Calculated properties

With DFT (LDA), we obtain for a T-phase CdI₂ homobilayer with parallel AA stacking (stacking sequence read from the bottom up, capital letters denote anions) (remark: not checked against measurements) an E_VBM − E_vac (top side) of -6.284 eV and a vacuum-aligned CBM (top-side vacuum reference) of -4.074 eV. Calculations on a bilayer of BiTeBr (Br-Bi-Te from the bottom) on BiTeBr (Te-Bi-Br from the bottom) in AbC AbC stacking (stacking sequence read from the bottom up, capital letters denote anions) with optB86b-vdW (remark: not checked against measurements) yield an E_VBM − E_vac (top side) of -5.801 eV and a vacuum-aligned CBM (top-side vacuum reference) of -4.236 eV. With r²SCAN+rVV10, we obtain for an AbC BcA-stacked parallel bilayer of CaCl₂ with the CdI₂ layer structure (stacking sequence read from the bottom up, capital letters denote anions) (remark: not checked against measurements) a valence-band maximum (VBM) energy referenced to the upper vacuum level, at a fraction 0.19 of the path from Γ to K of -8.416 eV, a layer 1 contribution to the VBM (layers counted from the bottom) of 50 %, a layer 2 contribution to the VBM (layers counted from the bottom) of 50 %, an E_CBM at M w.r.t. the vacuum above the top surface of -2.339 eV, a layer-projected weight of the conduction band minimum (CBM) on layer 1 from the bottom of 50 % and a layer-projected weight of the conduction band minimum (CBM) on layer 2 from the bottom of 50 %. With r²SCAN+rVV10, we obtain for a single ZrS₂ sheet placed on a single polar sheet of CuGaP₂Se₆ (cells: √3×√3 on 1×1, rotation: 30°, strained to fit: polar layer, its dipole: away from ZrS₂, its contact side: without Cu) (remark: not checked against measurements) a valence band edge with respect to the vacuum above, at Γ of the supercell's folded zone of -6.102 eV, a layer 1 contribution to the VBM (layers counted from the bottom) of 100 %, a layer 2 contribution to the VBM (layers counted from the bottom) of 0.00 %, a conduction-band minimum relative to the vacuum above (M point, folded supercell BZ) of -5.293 eV, a layer-projected weight of the conduction band minimum (CBM) on layer 1 from the bottom of 2 % and a layer-projected weight of the conduction band minimum (CBM) on layer 2 from the bottom of 98 %. With rev-vdW-DF2 with spin-orbit coupling, we obtain for SnSSe (Se-Sn-S upward) on SnSe₂, AbC AcB stacked heterobilayer (site order bottom to top, uppercase = anion, coherently strained layers) (remark: not checked against measurements) a VB edge position at Γ relative to E_vac on the upper side of -6.272 eV, a layer 1 contribution to the VBM (layers counted from the bottom) of 90 %, a layer 2 contribution to the VBM (layers counted from the bottom) of 10 %, an E_CBM at M w.r.t. the vacuum above the top surface of -5.742 eV, a layer-projected weight of the conduction band minimum (CBM) on layer 1 from the bottom of 36 % and a layer-projected weight of the conduction band minimum (CBM) on layer 2 from the bottom of 64 %. With optB86b-vdW, we obtain for a 6-layer WSe₂ stack with stacking sequence AbA CaC BcB CaC AbA BcB from bottom to top (stacking sequence read from the bottom up, capital letters denote anions) (remark: not checked against measurements) an E_VBM − E_vac (top side) of -5.125 eV and a vacuum-aligned CBM (top-side vacuum reference) of -4.083 eV. Calculations on a bilayer of GaSe-type GaInS2 (S-Ga-In-S from the bottom) in AbbA CaaC stacking (sites lettered from the bottom, anions in capitals) with rev-vdW-DF2 with spin-orbit coupling (remark: not checked against measurements) yield a valence-band maximum (VBM) energy referenced to the upper vacuum level, at a fraction 0.21 of the path from Γ to K of -6.538 eV, a layer 1 contribution to the VBM (layers counted from the bottom) of 29 %, a layer 2 contribution to the VBM (layers counted from the bottom) of 71 %, a Γ-valley conduction band edge Ec relative to the vacuum level on the upper side of -5.213 eV, a layer-projected weight of the conduction band minimum (CBM) on layer 1 from the bottom of 75 % and a layer-projected weight of the conduction band minimum (CBM) on layer 2 from the bottom of 25 %. With rev-vdW-DF2, we obtain for a bilayer of GaSe-type Ga2SeTe (Se-Ga-Ga-Te from the bottom) in AbbA BaaB stacking (stacking sequence read from the bottom up, capital letters denote anions) (remark: not checked against measurements) an E_VBM − E_vac (top side) of -4.981 eV and a vacuum-aligned CBM (top-side vacuum reference) of -4.167 eV. Calculations on an α-In₂Se₃-type single layer of AlInSe₂Te whose five atomic planes run Se, Al, Te, In, Se from the bottom up (polar form: fourfold metal down, structure: reversed, fourfold metal up, lattice of the polar form) with r²SCAN+rVV10 (remark: not checked against measurements) yield a valence-band maximum (VBM) aligned to the vacuum above the slab (at a fraction 0.13 of the Γ→M line) of -4.902 eV and a Γ-valley conduction band edge Ec relative to the vacuum level on the upper side of -4.006 eV. With rev-vdW-DF2, we obtain for monolayer GaSe on a polar monolayer of α-In2Se3-type In2Te3 (2×2 on √3×√3 cells, rotated by 30°, the polar layer strained to fit, the polar layer's dipole towards GaSe, which lies on its fourfold side) (remark: not checked against measurements) an E_VBM − E_vac (top side) of -4.841 eV and a vacuum-aligned CBM (top-side vacuum reference) of -4.378 eV. With HSE06 on r²SCAN+rVV10 geometries, we obtain for a parallel bilayer of MgCl2 on SnS2 in AbC AbC stacking (sites lettered from the bottom, anions in capitals, strained to a common lattice) (remark: not checked against measurements) a valence-band maximum (VBM) aligned to the vacuum above the slab (at a fraction 0.28 of the Γ→M line) of -7.301 eV, a layer 1 contribution to the VBM (layers counted from the bottom) of 100 %, a layer 2 contribution to the VBM (layers counted from the bottom) of 0.00 %, an E_CBM at M w.r.t. the vacuum above the top surface of -4.837 eV, a layer-projected weight of the conduction band minimum (CBM) on layer 1 from the bottom of 99 % and a layer-projected weight of the conduction band minimum (CBM) on layer 2 from the bottom of 1 %. With optB86b-vdW, we obtain for monolayer GaSe on a polar monolayer of CuBiP2Se6 (√3×√3 on 1×1 cells, rotated by 30°, the polar layer strained to fit, the polar layer's dipole towards GaSe, which lies on its side with the Cu) (remark: not checked against measurements) an E_VBM − E_vac (top side) of -5.630 eV and a vacuum-aligned CBM (top-side vacuum reference) of -4.443 eV. With HSE06 on r²SCAN+rVV10 geometries, we obtain for a CuInP2S6-type monolayer of AgScP2S6 (relaxed from a polar start, dipole pointing up) (remark: not checked against measurements; it has no polar well) a VBM at K relative to the vacuum level above of -6.852 eV and a conduction band minimum at K relative to the top vacuum level of -3.790 eV. Calculations on a bilayer of SnSSe (Se-Sn-S from the bottom) on SnSSe (S-Sn-Se from the bottom) in AbC AcB stacking (stacking sequence read from the bottom up, capital letters denote anions) with optB86b-vdW (remark: not checked against measurements) yield an E_VBM − E_vac (top side) of -6.388 eV and a vacuum-aligned CBM (top-side vacuum reference) of -5.675 eV. Calculations on a bilayer of GaSe-type GaInS2 (S-Ga-In-S from the bottom) on SnS2 in AbC BccB stacking (site order bottom to top, uppercase = anion, coherently strained layers) with optB86b-vdW (remark: not checked against measurements) yield an E_VBM − E_vac (top side) of -6.668 eV and a vacuum-aligned CBM (top-side vacuum reference) of -5.767 eV. With r²SCAN+rVV10, we obtain for 1L PbSnSSe (SnS-type, top Sn/S, bottom Pb/Se) (optimized from a polar starting geometry) (remark: not checked against measurements; another form is lower than the polar one) a VBM w.r.t. upper vacuum, at 0.80 ΓX from Γ of -5.042 eV and a CBM at 0.89 of Γ→Y vs. vacuum (top surface) of -3.373 eV. With optB86b-vdW, we obtain for a parallel bilayer of Bi2Se3 in AbCaB AbCaB stacking (sites lettered from the bottom, anions in capitals) (remark: not checked against measurements) an E_VBM − E_vac (top side) of -5.810 eV and a vacuum-aligned CBM (top-side vacuum reference) of -5.181 eV. Calculations on a bilayer of MoSSe (S-Mo-Se from the bottom) on MoSSe (Se-Mo-S from the bottom) in AbA BcB stacking (at -2% biaxial strain, sites lettered from the bottom, anions in capitals) with r²SCAN+rVV10 (remark: not checked against measurements) yield a VB edge position at Γ relative to E_vac on the upper side of -5.027 eV, a layer 1 contribution to the VBM (layers counted from the bottom) of 48 %, a layer 2 contribution to the VBM (layers counted from the bottom) of 52 %, a CBM at 0.53 of Γ→K vs. vacuum (top surface) of -3.802 eV, a layer-projected weight of the conduction band minimum (CBM) on layer 1 from the bottom of 61 % and a layer-projected weight of the conduction band minimum (CBM) on layer 2 from the bottom of 39 %. With r²SCAN+rVV10, we obtain for a parallel bilayer of WGe2N4 in AbBcBbA BcCaCcB stacking (sites lettered from the bottom, anions in capitals) (remark: not checked against measurements) a valence-band maximum (VBM) energy referenced to the upper vacuum level, at a fraction 0.06 of the path from Γ to K of -5.189 eV, a layer 1 contribution to the VBM (layers counted from the bottom) of 77 %, a layer 2 contribution to the VBM (layers counted from the bottom) of 23 %, a conduction band minimum at K relative to the top vacuum level of -3.946 eV, a layer-projected weight of the conduction band minimum (CBM) on layer 1 from the bottom of 0.00 % and a layer-projected weight of the conduction band minimum (CBM) on layer 2 from the bottom of 100 %. With DFT (LDA), we obtain for 5-layer MoSe₂ in AbA CaC BcB CaC AbA stacking (stacking sequence read from the bottom up, capital letters denote anions) (remark: not checked against measurements) an E_VBM − E_vac (top side) of -5.256 eV and a vacuum-aligned CBM (top-side vacuum reference) of -4.439 eV. Calculations on an AbC AbC-stacked parallel MgBr₂-on-SnSe₂ heterobilayer (site order bottom to top, uppercase = anion, coherently strained layers) with r²SCAN+rVV10 (remark: not checked against measurements) yield a valence-band maximum (VBM) aligned to the vacuum above the slab (at a fraction 0.25 of the Γ→M line) of -6.224 eV, a layer 1 contribution to the VBM (layers counted from the bottom) of 100 %, a layer 2 contribution to the VBM (layers counted from the bottom) of 0.00 %, an E_CBM at M w.r.t. the vacuum above the top surface of -5.108 eV, a layer-projected weight of the conduction band minimum (CBM) on layer 1 from the bottom of 99 % and a layer-projected weight of the conduction band minimum (CBM) on layer 2 from the bottom of 1 %. Calculations on monolayer TaOBrI (NbOI₂ type, ordered Br/I bridges, metals paired across the bromine bridges) (optimized from a polar starting geometry) with HSE06 on r²SCAN+rVV10 geometries (remark: not checked against measurements; it has no polar well) yield a valence band maximum relative to the vacuum above (at X) of -5.950 eV and a conduction band minimum at Y relative to the top vacuum level of -4.188 eV.